DFT results

crystal	space group	system	theory	remark	result
HfTiSnS₆	No. 148	ordering with R3̄ symmetry, 100% of pairs unlike	TM	doubtful: it includes the strain energy of another functional's geometry	ΔE relative to the R3 configuration 0.098 meV atom⁻¹
TaNbVN3	P3m1	+0.5% biaxial strain in the (0001) plane	SCAN	-	calculated bandgap energy 0.00 eV